Calculated properties

## RuCoNi2Si8 (Cm)
DFT-PBEsol results
density of states N(E) averaged over approximately EF ± 0.4 eV: 0.270 states/eV per atom

## CeYCo6B4 (P6/mmm)
DFT-PBE results
density of states N(E) averaged over approximately EF ± 0.4 eV: 0.594 states/eV per atom

## Li4MnCo3O8 (R-3m), -3% biaxial strain in the (0001) plane, other dimensions held
DFT-PBEsol results
remark: doubtful
density of states N(E) averaged over approximately EF ± 0.4 eV: 0.290 states/eV per atom

## Co5Ag6Cu (P3m1)
DFT-PBEsol results
density of states N(E) averaged over approximately EF ± 0.4 eV: 0.775 states/eV per atom
spin polarization near EF: -61.45 %
largest atomic spin magnetic moment: 1.911 μ_B

## ZrTe2 (Cmc21)
r²SCAN+rVV10 results
density of states N(E) averaged over approximately EF ± 0.4 eV: 0.225 states/eV per atom
relative energy E_rel (reference: Cmce structure): -6.30 meV per atom

## Te3MoO12 (Pmm2), on the lattice of W3MoO12
DFT (LDA) results
density of states N(E) averaged over approximately EF ± 0.4 eV: 0.210 states/eV per atom

## Rh2Co4CuAl7 (Amm2)
DFT-PBEsol results
density of states N(E) averaged over approximately EF ± 0.4 eV: 0.444 states/eV per atom

## Ni3AgCu2Sn2 (Cmmm), +1.6% biaxial strain in the (100) plane
revPBE results
density of states N(E) averaged over approximately EF ± 0.4 eV: 0.522 states/eV per atom

## Zr10AlCd6Sn (P-31m)
vdW-DF-cx results
density of states N(E) averaged over approximately EF ± 0.4 eV: 1.123 states/eV per atom

## MoSeO4 (P2/m), at 5 GPa
DFT-PBEsol results
density of states N(E) averaged over approximately EF ± 0.4 eV: 0.400 states/eV per atom
largest atomic spin magnetic moment: 0.954 μ_B

## Pb3Zn3S2Se4 (P4mm)
WC results
remark: doubtful
density of states N(E) averaged over approximately EF ± 0.4 eV: 0.106 states/eV per atom

## ordered NbW0.5Mo0.5Se4 (Imm2), +3% biaxial strain in the (010) plane
r²SCAN+rVV10 results
remark: doubtful
density of states N(E) averaged over approximately EF ± 0.4 eV: 0.386 states/eV per atom

## CuRh2Se4 (Fd-3m), at 5 GPa
DFT-r2SCAN results
density of states N(E) averaged over approximately EF ± 0.4 eV: 0.424 states/eV per atom

## Co3Pt2Si10 (I4/mmm), -0.5% biaxial strain in the (100) plane
DFT-PBEsol results
density of states N(E) averaged over approximately EF ± 0.4 eV: 0.234 states/eV per atom
strain-induced change in total energy: 0.663 meV per atom
mean in-plane stress (negative in compression): -1.498 GPa

## TiV2NbO8 (Cmmm), -1.5% biaxial strain in the (001) plane, other dimensions held
DFT-PBEsol results
density of states N(E) averaged over approximately EF ± 0.4 eV: 0.449 states/eV per atom
spin polarization near EF: 84.52 %
largest atomic spin magnetic moment: 1.278 μ_B
strain-induced change in total energy: 8.265 meV per atom
mean in-plane stress (negative in compression): -8.284 GPa

## AuFeOSe (Cmme)
DFT (LDA) results
density of states N(E) averaged over approximately EF ± 0.4 eV: 0.706 states/eV per atom
largest atomic spin magnetic moment: 3.330 μ_B

## Ti3C2Si (P63/mmc), +0.8% biaxial strain in the (0001) plane
DFT-PBEsol results
density of states N(E) averaged over approximately EF ± 0.4 eV: 0.305 states/eV per atom
strain-induced change in total energy: 1.875 meV per atom
mean in-plane stress (negative in compression): 3.264 GPa

## ordered Ta0.5Nb2.5CN2 (C2/m)
DFT-r2SCAN results
density of states N(E) averaged over approximately EF ± 0.4 eV: 0.339 states/eV per atom

## TlTi5S8 (C2/m), +1.2% biaxial strain in the (001) plane
GFN1-xTB (tight binding) results
density of states N(E) averaged over approximately EF ± 0.4 eV: 2.241 states/eV per atom
strain-induced change in total energy: 1.603 meV per atom
mean in-plane stress (negative in compression): 0.974 GPa

## MgAl (Imma)
PBE+D4 results
density of states N(E) averaged over approximately EF ± 0.4 eV: 0.397 states/eV per atom

## CrFePtNi (Pmm2), +0.75% biaxial strain in the (100) plane
DFT-r2SCAN results
density of states N(E) averaged over approximately EF ± 0.4 eV: 0.787 states/eV per atom
spin polarization near EF: -2.46 %
largest atomic spin magnetic moment: 3.171 μ_B
strain-induced change in total energy: 1.489 meV per atom
mean in-plane stress (negative in compression): 2.704 GPa

## HfZrNb2O8 (P2/m), -1.6% uniaxial strain along [001]
DFT-PBE results
remark: doubtful
density of states N(E) averaged over approximately EF ± 0.4 eV: 0.634 states/eV per atom

## MoReS4 (P-3m1)
DFT (LDA) results
density of states N(E) averaged over approximately EF ± 0.4 eV: 0.448 states/eV per atom

## KCoF3 (P4/mmm)
DFT-PBEsol results
remark: doubtful
density of states N(E) averaged over approximately EF ± 0.4 eV: 0.661 states/eV per atom